Calculated properties

Crystal & Space group & Case & Functional & Average volume per atom [A^3/atom] \\
\hline
TcIrAl$_3$ & Cmcm & - & r2SCAN meta-GGA & 14 \\
HfMo$_7$ & Im$\bar{3}$m & - & r2SCAN meta-GGA & 16 \\
BiPtTe & Pca2$_1$ & - & r2SCAN meta-GGA & 25 \\
MoRe$_2$Si$_5$ & P4/mmm & without spin polarization & r2SCAN meta-GGA & 13 \\
NbGe$_2$ & P6$_2$22 & - & DFT (PBEsol) & 16 \\
RbKHfO$_2$(O$_2$) & P$\bar{1}$ & without spin polarization & r2SCAN meta-GGA & 17 \\
MgGaBr3 & Pnma & - & r2SCAN meta-GGA & 29 \\
Rb$_3$Cu$_3$W$_2$S$_7$ & P2$_1$ & - & r2SCAN meta-GGA & 28 \\